DFT results

## Co2HfSi2 (space group I4/mmm), (100) facet, d_slab = 7.4 Å
PW91 results
remark: doubtful: it includes the strain energy of another functional's geometry
γ_surf: 2.7 J/m^2

## hcp Rh (space group P63/mmc), (0001) surface, 4.4 Å film
DFT-PBE results
γ_surf: 1.9 J/m^2

## CuSe2 (space group Pnnm), (010) surface, 12.2 Å film
DFT-PBEsol results
γ_surf: 0.3 J/m^2

## Zr2CSn MAX phase, (11-20) facet, d_slab = 5.0 Å
PET-OMAD-S (machine-learned potential) results
γ_surf: 2.1 J/m^2